Calculated properties

WF₆ on hydroxylated monoclinic ZrO₂(1̄11) with 4.5 bridging OH per nm², molecular adsorption, coverage 0.75 nm⁻²
functional: r2SCAN+rVV10
remark: a bond of the surface opens
shortest bond from adsorbate F to surface Zr: 2.11 Å
shortest bond from adsorbate W to surface O: 1.96 Å
shortest hydrogen bond (O-H···F, from the surface's H to the acceptor): 1.82 Å
largest change in W-F bond length on adsorption: 0.292 Å